DFT results

InSc2YN4 [#139] (uniaxially strained by -4.5% along [110]) was studied in DFT (PBE), where its V/N equals 12 Å³/atom. Within DFT (PBE), PdPtSi [#189] is found to have an elastic tensor component C33 of 215.5 GPa and an elastic tensor component C44 of 89.39 GPa.